Computed values

With PBEsol + non-self-consistent spin-orbit coupling on rescaled r²SCAN geometries, we obtain for an isolated [110] nanowire with a diameter of 0.86 nm, made of triniobium aluminide [Pm-3n, #223] (24 atoms per unit cell, composition Al₆Nb₁₈, T = 300 K, transport along the wire axis) (remark: not checked against measurements; functionals differ widely on its moments; run without spin, though it may be magnetic) a Sharvin conductance at a Fermi-level offset of -0.2 eV of 1.44 G₀, a Sharvin conductance at a Fermi-level offset of -0.1 eV of 1.29 G₀, a Sharvin conductance at a Fermi-level offset of +0.1 eV of 1.18 G₀ and a Sharvin conductance at a Fermi-level offset of +0.2 eV of 0.801 G₀.
With rev-vdW-DF2, we obtain for atomic I adsorbed on Si-terminated PtSi(011) (axes b < a < c) precovered with 6.3 I per nm² (1.58 nm² cell) (remark: this method missed its lab check on clean surfaces; the surface itself rearranges) an adsorption energy, with more negative values meaning stronger binding of -1.42 eV and an E_ads − E_ads(clean surface), positive if weaker of 1.31 eV.
Calculations on orthorhombic antipolar ZrO₂ (space group No. 61, Pbca) containing zinc on 3.12% of its cation sites and charge-balancing oxygen vacancies on 1.56% of its O sites (+2% biaxial strain relative to the polar phase's (111) plane, lowest-energy orientation for this phase, one Zr₃₁ZnO₆₃ SQS cell) with r²SCAN+rVV10 yield a mean net Bader charge of Zn of 1.37 e, a mean net Bader charge of Zr of 2.69 e and a mean net Bader charge of O of -1.34 e.
With RPBE on r²SCAN geometries, we obtain for Os migration by the vacancy mechanism in Ir [Fm-3m] (on Ir's site, paired with a vacancy of Ir) (remark: not checked against measurements) a migration barrier in all three dimensions of 3.00 eV, a highest saddle-point energy for solute jumps, relative to the most stable solute–vacancy pair of 3.00 eV and an E_b(solute–vacancy), with E_b > 0 for attraction of 0.00 eV.
Calculations on the reaction CHC* → C2* + H* on Si/Ti-terminated Ti5Si3(0001) with harmonic transition-state theory on r²SCAN+rVV10//rev-vdW-DF2 (remark: the same calculation in rev-vdW-DF2 missed its lab check on barriers; run without spin, with rev-vdW-DF2's change with spin added; the program warned about an electronic state; an adsorbed atom has sunk below the surface) yield a log₁₀(k_−1/s⁻¹), reverse step, per site with θ = 1 for each reacting adsorbate, T = 300 °C of -11.3.
With DD-PBE0 on r²SCAN geometries, we obtain for Ir_i in a-C:H with 36 at.% H (lowest-energy site per supercell, averaged over supercells) (remark: not checked against measurements; the glass is a bond-switching model; charge or spin leaves the guest in some cells) a (+/0) donor level above the valence band of 0.74 eV and a (0/-) acceptor level above the valence band of 2.41 eV.
With RPBE at r²SCAN's lattice, we obtain for the tin-nitrogen pair (Sn_C–N_C) in carbon [Fd-3m, #227] (charge state -1, Cs symmetry) an average distance between the defect N atom and 2 neighboring C atoms of 1.351 Å.
Calculations on an added F atom (bonded to 1 Ge at 1.75 Å; 0.3 Å into the Ge from the interface) at a Ge dangling bond (backed by three Ge) with added F (charge 0; 0.7 Å into the Ge from the interface) in a stack of (001) germanium with a nitrided GeO₂ dielectric with HSE06 ΔSCF (remark: atoms' shifts narrowly missed their lab check; one small model of the interface) yield a F 1s BE (vs. Ge VBM, calibrated to one measured peak) of 683.94 eV.
Calculations on a phosphorus interstitial defect in dinickel silicide [Pnma, #62] (most stable site, P takes a site of Si and pushes that atom out, P next to 9 Ni, host Ni/Si displaced off the lattice sites, P taken from PH3 with release of H2) with PBEsol on rescaled r²SCAN geometries (remark: not checked against measurements; the lowest interstitial has a host atom off its site, which may take a high barrier to reach; in the undisturbed crystal it would dissolve less, bind to vacancies more strongly and perhaps move faster) yield a heat of solution without zero-point correction of 3.04 eV and a solution energy E_sol with r²SCAN ZPE of 2.88 eV.
Calculations on the band of the O-H stretch of weakly hydrogen-bonded OH bonded to Si (the higher in wavenumber of 2 such; 2 modes per cell) at the reacting site before the step O-SiMe3* + WF6 → O-WF5* + SiMe3F (earlier: SiMe3(NMe2) binds at O-H and loses NMe2 as HNMe2) on alpha-cristobalite SiO₂ (101) surface carrying 4.9 × 10¹⁴ single silanols/cm² (computational cell 1.6 nm² in area) with r²SCAN+rVV10 yield an avg. bond length (stretching bonds) of 0.965 Å, a Cartesian interatomic force constant along the bond of 48.6 eV/Å² and a d(H···O) of 2.42 Å.
With B3LYP-D4/C-PCM, we obtain for the aqueous cleavage of the Sn-O bond of SnF3-OSn(OH)3 (a cluster model of SnO2) by water (3 further explicit waters, in pure water, hydrolysis) (remark: this method missed its lab check; the metal has fewer neighbors than in many solids, so may react far more easily than its film; the metal may hold too few waters; ωB97M-V's barriers on metals are below measured ones; forms with a further bridge, which can be much lower, were left out) a free energy difference at 25 °C between the two points that fix the ωB97M-V barrier (upper minus lower) of 69.3 kJ/mol.
Calculations on the reaction GaCl3(g) → GaCl2* + Cl* (dissociative adsorption; GaCl2 goes to the Al atom and Cl to the N atom) at two bonded surface atoms (bare Al and bare N) on clean AlN(11-20) surface (simulation box cross-sectional area: 1.07 nm2) with r²SCAN+rVV10 yield a saddle-point distance R(Ga···Al) of the bond formed in the reaction of 3.03 Å, a saddle-point distance R(Cl···N) of the bond formed in the reaction of 2.02 Å, a TS bond length of the scissile Ga-Cl bond of 3.16 Å and a transition-state ν_imag (lower bound) of 508 cm-1.
Calculations on the hydrogen-scandium pair (Hᵢ–Sc_Hf) in monoclinic hafnium oxide [P2₁/c, #14] (charge +1, spin 1/2, about C1 symmetry, nucleus: Sc with 7 O at 2.10 to 2.27 Å and 1 H at 2.27 Å, part of the defect, 2.27 Å from the atom with the most spin) with r²SCAN on HSE06 geometries (remark: not checked against measurements) yield a C_Q(⁴⁵Sc) of 10.2 MHz.
With harmonic transition-state theory on r²SCAN+rVV10//rev-vdW-DF2, we obtain for Cl loss from adsorbed NiCl₂ to give NiCl* and Cl* on the Al/Ni termination of NiAl(110) after preadsorption of 5.3 C₂H₅/nm² (slab area 0.94 × 10⁻¹⁴ cm² per cell) (remark: the same calculation in rev-vdW-DF2 missed its lab check on clean surfaces' barriers; the layer rearranges into a lower form than its reference; the layer has a lower arrangement that the search missed; the saddle has no imaginary mode on a rigid slab; counts from the reactant's rearranged layer; the top may be too high, as its layer is in a higher form than the reactant's) a log10 of the rate constant of the forward reaction in s⁻¹ at 200 °C of 7.2, a log10 of the rate constant of the forward reaction in s⁻¹ at 300 °C of 8.1 and a log10 of the rate constant of the forward reaction in s⁻¹ at 400 °C of 8.8.
Calculations on a Zn atom (bonded to 4 O; to 5 O without the defect; 3.09 Å from the defect) at an O vacancy (charge +2; the missing O was bonded to 1 In and 3 Zn; nearest metals Zn at 2.0 Å, Zn at 2.0 Å, In at 2.4 Å, Zn at 2.5 Å and Zn at 2.9 Å) in amorphous InGaZnO_x (In/Ga/Zn molar ratio 1/3/6) with HSE06 on r²SCAN geometries (remark: such values missed their lab check; a learned potential made the glass) yield a nuclear quadrupole coupling constant C_Q of ⁶⁷Zn of 30.6 MHz.
Calculations on the elementary step AlH(CH₃)₂* → Al(CH₃)₂* + H* on the Al termination of Al₃Ti(110) at 10.0 nm⁻² Cl precoverage (slab area 1.4 × 10⁻¹⁴ cm² per cell) with harmonic transition-state theory on r²SCAN+rVV10//rev-vdW-DF2 (remark: the same calculation in rev-vdW-DF2 missed its lab check on clean surfaces' barriers; the layer has a lower arrangement that the search missed; the barrier may be far too high, as the path may not begin at the reactant's lowest pose; the saddle has no imaginary mode on a rigid slab; the surface itself rearranges; may include a further rebuilding of the surface; any barrier to entering the layer is left out) yield a log₁₀ of the reaction probability per gas-surface collision at 300 °C, without blocking by the layer of -0.1.